Calculated properties

GGA-PBEsol gives a neutral O vacancy (site 4 of 4) in ScInSi2O7 in C2 (33-atom cell) a theoretical largest energy gap near the Fermi level of 2.520 eV and a theoretical E_gap (HOMO-LUMO) of 2.520 eV.

GGA-PBE predicts that a neutral vacancy on the nitrogen sublattice (site 3 of 6) in InAl₂N₃ in P3m1, #156 (36-atom cell) has a theoretical largest energy gap near the Fermi level of 0.638 eV and a theoretical E_gap (HOMO-LUMO) of 0.018 eV.

HSE gives a neutral S vacancy in a sheet of Ga2SeS (32-atom cell) a theoretical largest energy gap near the Fermi level of 1.615 eV and a theoretical E_gap (HOMO-LUMO) of 1.615 eV.

HSE06@PBE gives a neutral native oxygen interstitial in Li₆GeMoO₈ in P2, #3 (32-atom cell) a theoretical largest energy gap near the Fermi level of 3.200 eV and a theoretical E_gap (HOMO-LUMO) of 3.200 eV.